First-principles data

Crystal & Space group & System & Functional & Remark & Result \\
\hline
hydroxylated (0001) surface of α-quartz SiO$_2$ with 9.7 geminal silanol groups nm⁻² & - & etch step (*O)2Si(OH)2 + HF(g) + H2O(g) → (*O)SiF(OH)2 + *OH + H2O(g) (HF breaking the Si-O back bond, with H2O as the proton's relay), surface area of 1.44 nm² per cell & r²SCAN+rVV10 & - & length of the new Si-F bond in the product 1.59 Å; length of the new O-H bond in the product 0.97 Å \\
bare Al(111) slab & - & C atom (in CO; bonded to O, and to Al of the surface) of the adsorbed product of the step Ru(dmbd)(CO)3 → Ru(dmbd)(CO)2* + CO* (dmbd = 2,3-dimethylbutadiene), at a coverage of 0.91/nm² & r²SCAN on r²SCAN+rVV10 geometries & the product may have lower forms & Bader charge of C (ground state) 0.61 e; Bader charge of C (with the core hole, counting its charge) -0.08 e; adsorbate's gain of Bader electrons with the core hole (which overstates the charge transfer) 1.12 \\
gas-phase reaction e + Hf(NCO) → Hf⁺ + NCO + 2e & - & - & PBE0-D3(BJ)//ωB97X-D3(BJ) & not checked against measurements; an atom's spin-orbit lowering may be too small & thermochemical threshold energy at 0 K 11.82 eV \\
dissociative electron capture by gaseous IrHCl to give IrCl + H⁻ & - & - & ωB97M-V//ωB97X-D3(BJ) & not checked against measurements & thermochemical threshold energy at 0 K 2.06 eV \\
diamond cubic Si & Fd-3m & In on Si's site next to a vacancy of Si, charge -2, spin 1/2, about C2h symmetry, nucleus: Si with 4 Si at 2.35 to 2.37 Å, 2.35 Å from the atom with the most spin, mean of 4 alike & PBEsol on HSE06 geometries & - & net spin on the atom (in its Voronoi cell) 0.017 electrons \\
NiSi (nickel monosilicide) & Pnma & random vacancies on the Ni sublattice, Ni-site fraction 12%, overall site fraction 6.2/100 & DFT-PBEsol & a cell changed shape, which a film might not allow & density 5.75 g/cm³; volume change from the perfect crystal with as many sites (uncertain by 0.5 points or more) -3.0 % \\
amorphous indium gallium zinc oxide with an atomic ratio of In:Ga:Zn = 4:2:3 & - & In atom (with a share of the trapped electrons; neighbours O at 2.11, 2.13, 2.21 and 2.25 Å; nearest metal Zn at 2.74 Å; 2.8 Å from the defect) at interstitial H (charge -1; as a hydroxyl; nearest metals Zn at 2.3 Å, Ga at 2.5 Å, Zn at 2.6 Å, In at 2.8 Å and Zn at 2.9 Å) & DFT (r2SCAN) & not checked against measurements; a learned potential made the glass; it may ionize in a larger cell; metals trap two of the electrons, and in HSE06 such forms are almost never as stable as charge +1; includes a lasting rearrangement of the glass; without the cell's charged background, about 0.2 eV higher per unit of positive charge; with the core hole its sign may differ & initial-state In 1s binding-energy shift (relative to its element's mean in the defect-free film) -0.26 eV; initial-state In 1s binding-energy shift (relative to the same atom without the defect) 0.02 eV \\
amorphous HfO$_2$ with a surface OH density of 6.7 nm⁻² & - & band of the O-H stretch of hydrogen-bonded OH bonded to Hf (one mode per cell), in-plane cell area of 1.2 nm² & r²SCAN+rVV10 & not checked against measurements; one small patch, and a learned potential made the glass & infrared intensity (per cell, field normal to the surface) 34 km/mol \\
fcc iridium (100) surface with 14.4 oxygen atoms per square nanometer, deposited at random sites and annealed & - & 2-sample average, 118 Å² lateral cell & DFT (r2SCAN) & not checked against measurements & fraction of reflected electrons that keep their in-plane wavevector 0.27; fraction of electrons reflected into another band 0.45 \\
the reaction SiF2I2* → SiFI2* + F* on Si-terminated Mo3Si(110) & - & - & harmonic transition-state theory on optB88-vdW//rev-vdW-DF2 & the same calculation in rev-vdW-DF2 missed its lab check on barriers & log10 of the forward rate constant in s⁻¹ (200 °C) -0.1; log10 of the forward rate constant in s⁻¹ (300 °C) 2.2; log10 of the forward rate constant in s⁻¹ (400 °C) 3.8; log10 of the backward rate constant in s⁻¹ (300 °C, per site at unit coverages) -1.1; log10 of the reaction probability per collision from the gas (300 °C) -0.3 \\
gaseous (CH3)2CHNCHN & - & - & ωB97M-V//ωB97X-D3(BJ) & not checked against measurements & adiabatic ionization energy (the cation is rearranged) 6.30 eV \\
β-Si3N4 & P63/m & Si on N's site next to interstitial O, charge 0, spin 1/2, on the N site with 3 Si at a mean 1.74 Å, about C1 symmetry, nucleus: Si with 1 O at 1.65 Å and 3 N at 1.70 to 1.81 Å, 2.64 Å from the atom with the most spin & hybrid DFT (HSE06) & this charge is never the stable one; the isotropic part lacks core polarization & isotropic ²⁹Si hyperfine coupling a 5.57 MHz; axial ²⁹Si hyperfine coupling b (A∥ = a + 2b) -2.61 MHz \\
adlayer of Me-amd on Ru/Si-terminated CsCl-type RuSi(110) & - & 0.97 nm² cell, Me-amd: N,N'-dimethylacetamidinate & rev-vdW-DF2 & the surface itself rearranges; at best metastable in rev-vdW-DF2; a forced packing, past saturation & work function (5.1 per nm²) 2.72 eV; mean Bader charge per adsorbate (5.1 per nm²) -0.72 e \\
gaseous SbHCl2 & - & name: dichlorohydridoantimony & PBE0-D3(BJ)//ωB97X-D3(BJ) & not checked against measurements & vertical ionization energy 10.02 eV; adiabatic ionization energy (the cation is rearranged) 9.08 eV; vertical electron affinity 0.34 eV; adiabatic electron affinity 1.83 eV; anion vertical detachment energy 3.50 eV \\
wurtzite-type AlN with magnesium substituted on 16.7% and titanium on 16.7% of the cation sites & - & (0001) film, 0% biaxial strain, one Al$_{32}$Mg$_8$Ti$_8$N$_{48}$ SQS & DFT-PBEsol & not checked against measurements & longitudinal sound speed along c at open circuit 9.04 km/s \\
SiBCN glass (H atomic fraction 8%, model stoichiometry Si$_{28}$B$_{24}$N$_{54}$C$_8$H$_{10}$) & - & reaction B-N + HF → B-F + H-N of one molecule with one B-N bond, for one 1.51 Å bond taken as typical, between an attacked B with 2 N and 1 C nearest neighbours and a leaving N with 1 B and 2 Si at 124° and 140° to the bond & transition-state theory on r²SCAN+rVV10 & not checked against measurements; the glass is a bond-switching model; this glass's gap and easiest reactions may be those of defects; may be several orders of magnitude too high; the attacked bond doesn't fully break; no tunnelling or back reaction & log10 of the rate constant in s⁻¹ (once the molecule is beside the bond, 25 °C) 7.0; log10 of the rate per bond in s⁻¹ (in equilibrium with the gas at 1 bar, 25 °C) -5.2 \\
wurtzite gallium(III) nitride & - & Mg incorporated on the Ga sublattice, 0 charge state, S = 1/2, symmetry close to C1 & PBEsol on HSE06 geometries & may not be the lowest state of this charge; the cell is far too small for this state; not a gapped ground state in this method & net spin on all the Ga atoms 0.01 electrons; net spin on all the Mg atoms 0.00 electrons; net spin on all the N atoms 0.99 electrons \\
amorphous-phase InGaZnO$_4$ & - & O atom (bonded to 2 In and 1 Ga; 3.49 Å from the defect) at an O vacancy holding one H (charge -1; as H on metal; the missing O was bonded to 3 In and 1 Ga; nearest metals In at 1.6 Å, In at 1.8 Å, In at 2.2 Å, Zn at 3.5 Å and Ga at 3.6 Å) & HSE06 on r²SCAN geometries & such values missed their lab check; a learned potential made the glass; metals trap two of the electrons, and in HSE06 such forms are almost never as stable as charge +1 & quadrupole coupling C_Q of ¹⁷O 5.39 MHz \\
the reaction AlCl2I* → AlCl2* + I* on Al/Sc-terminated Al3Sc(111) & - & - & r²SCAN+rVV10//rev-vdW-DF2 & this method puts whole depositions too far uphill & reaction energy (each species adsorbed separately) -0.17 eV \\
one Al adatom on free-standing monolayer 1H-MoS$_2$ with a 21.8° pentagon-heptagon tilt boundary containing Mo-Mo bonds & - & - & r²SCAN+rVV10 & this method missed its lab check; the top is a crossing of two electronic states & energy relative to the free atom (at the transition state for passing through) -3.52 eV; energy relative to bulk Al (at the transition state for passing through) 0.22 eV; energy relative to an adatom on the pristine sheet (at the transition state for passing through) -1.94 eV \\
gas-phase dissociative ionization e⁻ + IrMe3 → IrMe2 + CH3⁺ + 2 e⁻ & - & - & r²SCAN-D4//ωB97X-D3(BJ) & not checked against measurements & thermochemical threshold energy at 0 K 12.79 eV \\
amorphous Ta2O5 with 4.7 OH per nm² & - & reaction AcOH* → AcOH at a full inhibitor layer of acetic acid (bound by AcOH + OH* → C2H3O2* + H2O; 3.9 per nm²), 1.27 nm² cell & transition-state theory on rev-vdW-DF2//r²SCAN+rVV10 & r2SCAN+rVV10 missed its lab check on layers' densities and losses; one patch of a glass that a learned potential made; the slab has a lower form; with estimated vibrations & Arrhenius activation energy of desorption of the gaseous product (250 °C) 0.35 eV; log10 of the rate constant of desorption of the gaseous product in s⁻¹ (250 °C) 12.9 \\
monoclinic HfO$_2$ of space group P21/c doped with La (3.12% of cation sites) and Gd (3.12% of cation sites), compensated by vacancies on 1.56% of O sites & - & stress-free, Hf$_{30}$LaGdO$_{63}$ SQS supercell, one configuration & DFT (r2SCAN) & - & mean static permittivity (at fixed strain) 18.2; lowest principal static permittivity (at fixed strain) 15.4; middle principal static permittivity (at fixed strain) 19.1; highest principal static permittivity (at fixed strain) 20.2 \\
CHCHO adsorbed on Mo(110) & - & - & r²SCAN+rVV10//rev-vdW-DF2 & the same calculation in rev-vdW-DF2 missed its lab check & formation energy (against CH4(g), H2O(g) and H2(g)) 1.09 eV \\